Simulation summary

MgCdSe2 [Cm] by DD-r2SCANH → calculated band gap 3.12 eV
CoRh₂Pt [I4̄m2] by DFT-PBEsol → formation energy 0.00 eV/atom
YAlGa [P6̄m2], keeping the YAlSi lattice by DFT (r2SCAN) → resistivity times mean free path, ρλ (in the basal plane) 13.98 10⁻¹⁶ Ω m²
Pd₅SiP [P4/mmm] by DFT-PBEsol → elastic constant C33 279.2 GPa, elastic constant C44 58.11 GPa, Poisson's ratio (Hill average) 0.369, longitudinal speed of sound in a polycrystal 5.322 km/s, transverse speed of sound in a polycrystal 2.422 km/s, elastic Debye temperature 335.3 K
CrMoPd₈ [P4/m] by PET-OMat-S (machine-learned potential) (remark: not the ground state) → shear modulus (Hill average) 70.75 GPa, Young's modulus (Hill average) 185.4 GPa, elastic constant C11 242.2 GPa, elastic constant C12 109.3 GPa, elastic constant C13 136.5 GPa, elastic constant C33 219.9 GPa
RbClF [I4/mmm] by SevenNet-0 (machine-learned potential) → lowest optical phonon at the zone centre (negative if imaginary) 46.89 cm⁻¹
NbAsS [Immm], -1.5% uniaxial strain along [001] by DFT-PBEsol (remark: without LO-TO splitting) → highest zone-center phonon frequency 323 cm-1
RbLi₂BiBr₃Cl₃ [P1] by DD-r2SCANH → calculated band gap 5.96 eV
BaSnTe [P6̄m2] by DFT-PBEsol → formation energy -0.77 eV/atom
LaMnSi [P4/nmm] by DFT-PBEsol (remark: without LO-TO splitting) → highest zone-center phonon frequency 359 cm-1
Zn₂BiSbO₆ [R3̄] by HSE06+BSE → refractive index at 589 nm with excitons 2.337
Y₆SnGeC₂ [Fm3̄m] by r2SCAN+SOC → density of states within about 0.2 eV of the Fermi level 0.414 states/eV per atom
Ca₃Pd₆SnPb₂ [Immm] by DFT (LDA) (remark: doubtful: it includes the strain energy of another functional's geometry) → energy of mixing from CaPd2Sn and CaPd2Pb in the R-3m structure -9.368 meV/atom
Ca2MgTe3 [P-3m1] by PET-MAD-S 1.6 (machine-learned potential) → formation energy -1.62 eV/atom
Zr₂CO [R3̄m] by MACE-MPA-0 (machine-learned potential) (remark: without LO-TO splitting) → highest zone-center phonon frequency 531 cm-1
KAg₂PS₄ [I4̄2m] by DFT-PBEsol → lowest optical phonon at the zone centre (negative if imaginary) 29.53 cm⁻¹
V4GaC2As [P-6m2] by DFT-PBEsol → lowest optical phonon at the zone centre (negative if imaginary) 108.9 cm⁻¹, resistivity from phonons at 300 K (in the basal plane) 21.03 μΩ cm, resistivity from phonons at 300 K (along c) 79.94 μΩ cm, electron-phonon coupling constant λ 0.369, electrons' mean free path at 300 K 5.231 nm
CaYZn₂Ge₂ [P3̄m1], keeping the CaYCu₂Ge₂ lattice by HSEsol (remark: without LO-TO splitting) → highest zone-center phonon frequency 254 cm-1
TaVPt6 [Cmmm] by hybrid DFT (HSE06) → lowest optical phonon at the zone centre (negative if imaginary) 57.57 cm⁻¹
Al₃P₂As [P3m1], biaxially strained by +1.5% in the (0001) plane by LDA+SOC → calculated band gap 1.27 eV
Ta₂Co₃Cu [R3̄m], shear strain of +4.5% between the [0001] and [11̄00] directions by DFT (r2SCAN) → lowest optical phonon at the zone centre (negative if imaginary) -76.57 cm⁻¹
HgTe [P4₂/mnm] by WC (remark: doubtful: it includes the strain energy of another functional's geometry) → formation energy -0.11 eV/atom; vs expt.: HgTe (F-43m): formation enthalpy = -0.176 eV/atom (298 K)
Hf2SnSiO8 [Cmm2] by WC (remark: doubtful: it includes the strain energy of another functional's geometry) → formation energy -2.82 eV/atom
AlB2PAs2 [Imm2], at 5 GPa by DFT-PBEsol → volume 15.1 Å³/atom
CGe₇ [Pmm2] by DFT-PBEsol (remark: without LO-TO splitting) → highest zone-center phonon frequency 585 cm-1
CaMgS₂ [P4/mmm] by PET-OMat-S (machine-learned potential) → elastic Debye temperature 493.6 K
Li4CuNBrCl [Imm2] by HISS → hole mass (harmonic mean over directions) 1.167 m_e, shear modulus (Hill average) 20.90 GPa, Young's modulus (Hill average) 53.18 GPa, highest zone-centre vibration of the computed cell 770.0 cm⁻¹, energy of mixing from Li4CuNBr2 and Li4CuNCl2 in the Immm structure 3.959 meV/atom, Poisson's ratio (Hill average) 0.272
W₅Ta₄ [C2/m], keeping the W₅Mo₄ lattice by r2SCAN+D3(BJ)-ATM → calculated band gap 0.00 eV
BeZn₂S₃ [R3m] by DFT (r2SCAN) → calculated band gap 3.44 eV
KTl₂InBr₄ [P2/m], biaxially strained by -2.4% in the (100) plane by hybrid DFT (HSE06) → calculated band gap 2.30 eV
CsHSe [P21/m] by DFT (r2SCAN) → formation energy -0.85 eV/atom; vs expt.: CsHSe (Pm-3m): formation enthalpy = -36.7 kcal/mol (298 K)
PbSi3CGe3 [Amm2], +1.5% biaxial strain in the (010) plane by DFT-PBEsol → lowest optical phonon at the zone centre (negative if imaginary) 42.66 cm⁻¹